Calculated properties

When ZrOS (zirconium oxysulfide) (space group P213) is calculated with r²SCAN+rVV10, the lattice thermal conductivity in its best direction at 300 K by the Boltzmann equation in r2SCAN is 9.58 W/(m K). When Tb2O2Se (space group P-3m1) is calculated with r2SCAN meta-GGA, the lattice thermal conductivity in its best direction at 300 K by the Boltzmann equation in r2SCAN is 17.46 W/(m K).